A neutral N vacancy (4-fold site) in BaTiN2 (P4/nmm) (32-atom cell, from the pure elements) was studied in HSE06 (remark: doubtful: it includes the strain energy of another functional's geometry), where its formation enthalpy equals 3.10 eV.

Within PET-MAD-S 1.6 (machine-learned potential), AgAl6 (R-3m) is found to have a B0 of 89 GPa.